{"compound": "2H-AlCuO2", "space_group": "P63/mmc, #194", "system": "samarium atom occupying a copper lattice site, Δμ at the growth limit of lowest defect ΔHf", "method": "r2SCAN with HSE06 band edges", "formation energy with Fermi level in mid gap [eV]": 5.77}
{"compound": "ordered Hg0.5Zn0.5S", "space_group": "Pmn21, #31", "system": "lithium atom occupying a mercury lattice site, Δμ at the growth limit of lowest defect ΔHf", "method": "r2SCAN with HSE06 band edges", "formation energy with Fermi level in mid gap [eV]": 0.00}
{"compound": "AsCa", "space_group": "P-62m, #189", "system": "phosphorus atom occupying an arsenic lattice site, at (0, 0, 0.29), Wyckoff 2e, for the growth condition that minimizes the defect's E_f", "method": "r2SCAN+rVV10 with HSE06 band edges", "formation energy with Fermi level in mid gap [eV]": 0.11}
{"compound": "LiNb3O8", "space_group": "Cmcm, #63", "system": "magnesium atom occupying a lithium lattice site, Δμ at the growth limit of lowest defect ΔHf", "method": "r2SCAN with HSE06 band edges", "remark": "further charges may be stable", "formation energy with Fermi level in mid gap [eV]": -0.64}